Calculated properties

## Co$_2$B in I4/mcm, tetragonal
r2SCAN results
formation energy: -0.18 eV per atom